At the DFT-PBEsol level, LaYSc2O6 (space group Cm) shows an electron band mass of 1.35 m_0. At the DFT (r2SCAN) level, a (110)-oriented B2 ZrRu surface (9.1 Å thick) shows a density of states within about 0.2 eV of the Fermi energy of 0.726 states/eV per atom. According to PET-OMat-S (machine-learned potential), a (10-10)-oriented ScInN2 surface (space group R-3m) (3.8 Å thick) has a surface energy σ of 1.5 J m-2. According to DFT (r2SCAN), a neutral vacant strontium site in Sr2TiSnO6 (space group C2/m) (30-atom supercell) has a calculated widest band gap in the vicinity of the Fermi level of 3.313 eV and a calculated E_LUMO − E_HOMO of 0.000 eV. At the DFT-PBEsol level, lithium substituting for zinc in rock-salt zinc oxide (1-in-16 replacement) shows an a of 4.257 Å, an average bond length at the dopant site (6 nearest neighbors) of 2.168 Å and a volumetric strain based on volume per atom of -1.167 %. According to DFT-PBEsol, a (110)-oriented CoNiSi surface (space group F-43m) (9.5 Å thick) has a work function Φ of 4.5 eV. At the DFT (LDA) level, a neutral gallium interstitial in InGa2As3 (space group P1) (24-atom supercell, elemental reference states) (remark: doubtful: it includes the strain energy of another functional's geometry) shows a formation energy of 2.0 eV. According to PBE0@PBE, a 2D sheet of aluminum oxyfluoride (space group Pmmn) (layer number N = 1) has a CBM depth below vacuum of 1.4 eV.